Calculated properties

ruthenium aluminide (Pm-3m, no. 221), antisite mixing between the sublattices, long-range order parameter 0.91, where 1 is ordered and 0 random, begun with parallel moments by LDA on PBEsol geometries => mean absolute local magnetic moment 0.02 μ_B, maximum absolute atomic magnetic moment 1.16 μ_B